Simulation summary

## H<sub>2</sub>* dissociation to 2 H* on Mo(110) pre-covered with 10.7 O atoms/nm², surface cell area 1.12 nm²
rev-vdW-DF2 results
remark: this method missed its lab check on clean surfaces' barriers; the layer rearranges into a lower form than its reference; the layer has a lower arrangement that the search missed
activation energy of the reverse reaction from the separately adsorbed products: 0.88 eV